* Ge(111), with one H on each top Ge atom, etch step (*Ge)SiH(OH)2 + HF(g) → *GeH + SiHF(OH)2(g) (HF breaking the last Si-Ge back bond), 1.25 nm² cell: transition-state theory on HSE06-D3(BJ)//r²SCAN+rVV10 with a ωB97M-V cluster correction (remark: r2SCAN+rVV10 missed its lab check on barriers) log base 10 of the number of barrier crossings per second per open site from the gas at 25 °C and 1 Torr -16.9, log base 10 of the number of barrier crossings per second per open site from the gas at 250 °C and 1 Torr -8.5, log base 10 of the number of barrier crossings per second per open site from the gas at 600 °C and 1 Torr -4.0, log₁₀ of the surface reaction rate constant k (s⁻¹) from the adsorbed state at 25 °C -13.1, log₁₀ of the surface reaction rate constant k (s⁻¹) from the adsorbed state at 250 °C -2.0, log₁₀ of the surface reaction rate constant k (s⁻¹) from the adsorbed state at 600 °C 3.9